DFT (r2SCAN) gives the tin cadmium sulfide SnCdS$_{2}$ (space group P4/mmm, No. 123) a ΔE$_{f}$ of -0.53 eV/atom.

optB88-vdW predicts that Bi$_{4}$Ti$_{3}$O$_{12}$ (bismuth titanate) (space group C2/m, No. 12) (at 4 GPa) has an average electron effective mass of 0.40 m_e.

DFT (LDA) gives AgAuSb (space group P4/nmm) (on the lattice of MnAuSb) (remark: doubtful) a DOS within ~0.4 eV of E$_{F}$ of 0.350 states/eV per atom.

DFT-PBEsol gives ordered Na$_{0.5}$Li$_{0.5}$Se (space group P3m1, No. 156) (same cell size and shape as NaLiS$_{2}$) a theoretical band gap E$_{g}$ of 0.25 eV.

DFT-PBE gives intermetallic FeMn (space group P4/mmm, No. 123) (remark: doubtful: a missing or small moment may come from starting with too little spin, or none) a DOS within ~0.2 eV of E$_{F}$ of 1.490 states/eV per atom and a mean Fermi speed of 3.210 10⁵ m/s.

DFT-PBE predicts that LuCu4Al8 (space group I4/mmm) (-0.5% biaxial strain in the (001) plane) has a V/N of 15.1 Å^3/atom.

PET-OMAD-S (machine-learned potential) gives the cobalt nickel silicide CoNiSi$_{2}$ (space group P2$_{1}$, No. 4) (-3% [100] uniaxial strain) a V/N of 10.7 Å^3/atom.

GFN1-xTB (tight binding) gives ordered W$_{0.25}$Mo$_{0.75}$S$_{1.25}$Se$_{0.75}$ (space group Cm, No. 8) ((100) in-plane biaxial strain of +0.8%) an average electron effective mass of 0.90 m_e.

DFT-PBE gives LaTe (lanthanum monotelluride) (space group Fm$\bar{3}$m, No. 225) (same cell size and shape as LaSe) a K$_{0}$ of 116 GPa. In the lab, unstrained LaTe (Fm-3m) shows a bulk modulus of 60.6 GPa.

PET-OMat-S (machine-learned potential) predicts that CoCu$_{2}$SiTe$_{4}$ (space group I$\bar{4}$2m, No. 121) (remark: not the ground state) has an elastic stiffness coefficient c$_{44}$ of 24.03 GPa, a polycrystalline Poisson's ratio ν (Hill average) of 0.339, a polycrystalline longitudinal sound velocity of 3.572 km s⁻¹, a polycrystalline shear wave velocity of 1.762 km s⁻¹ and a θ$_{D}$^el of 198.0 K.

DFT-PBEsol predicts that the copper iron platinum fluoride CuFePt$_{2}$F$_{12}$ (space group P$\bar{1}$, No. 2) (-0.75% [100] uniaxial strain) has a V/N of 12.7 Å^3/atom.

DFT-PBE gives the scandium yttrium nitride ScYN$_{2}$ (space group I4$_{1}$/amd, No. 141) (same cell size and shape as ScInN$_{2}$) a theoretical band gap E$_{g}$ of 0.00 eV.

DFT (r2SCAN) gives AuAg2PdIn (space group R3m) (-3.6% biaxial strain in the (0001) plane) a relative change in the (0001) interplanar spacing of 4.001 %.

DFT-PBEsol gives the yttrium gallium indium nitride YGaInN$_{3}$ (space group P3m1, No. 156) (same cell size and shape as YScInN$_{3}$) a theoretical E$_{g}$ (direct) of 1.092 eV.

DFT-PBE predicts that ordered Sc$_{0.5}$In$_{0.5}$N (space group P4/mmm, No. 123) has a K$_{0}$ of 177 GPa.

DFT (r2SCAN) gives a free-standing 2D crystal of ordered W$_{0.5}$Mo$_{0.5}$STe (+3% in-plane biaxial strain) a direction-averaged hole mass m$_{h}$ (harmonic mean) of 3.274 m_e, a strain energy E$_{s}$ of 22.32 meV atom⁻¹ and an average in-plane stress (tensile positive) of 3.539 N/m.